{"formula": "TaAl2", "sg": "Cmmm", "xc": "AM05", "mean atomic volume [Å³/atom]": 15.8}